Computed values

Task: estimate the GGA-PBE result for the FNiV (11-20) surface (space group #160) (5.2-Å-thick slab).
Answer: near-Fermi-level density of states (DOS, window half-width ≈ 0.2 eV) 0.783 states/eV per atom

Q: What does GGA-PBE give for a thin film exposing the (001) face of GeMgMn (about 13 Å thick, with gallium in place of the outermost magnesium) (remark: doubtful)?
A: The near-Fermi-level density of states (DOS, window half-width ≈ 0.2 eV) is 0.585 states/eV per atom and the spin polarization ratio near the Fermi energy is -17.23 %.

Q: What does GGA-PBE give for the fcc In (001) surface (11.7-Å-thick slab) (remark: doubtful)?
A: The near-Fermi-level density of states (DOS, window half-width ≈ 0.2 eV) is 0.435 states/eV per atom.

Task: estimate the WC result for the tetragonal C2La (001) surface (16.3-Å-thick slab).
Answer: near-Fermi-level density of states (DOS, window half-width ≈ 0.2 eV) 0.378 states/eV per atom